Simulation summary

compound	case	theory	remark	quadrupole coupling C_Q of ¹⁷O [MHz]	field-gradient asymmetry η
amorphous InGaZnO4	O atom (bonded to 2 In, 1 Ga and 1 Zn at 1.91 to 2.25 Å), defect-free, quenched sample 2	r2SCAN meta-GGA	such values missed their lab check; a learned potential made the glass	-2.51	0.69